formula & space group & theory & volume per atom [Å^3/atom] \\
\hline
Rb₃Au₃Zn₄ & P-3m1, #164 & r2SCAN & 29.6 \\
ordered In₀.₁₂₅Ga₀.₈₇₅N & P3m1, #156 & HSE06 & 11.9 \\
YTcRu & Cmcm, #63 & r2SCAN & 18.0 \\
Mg₂TaN₂ & P-3m1, #164 & r²SCAN+rVV10 & 12.4 \\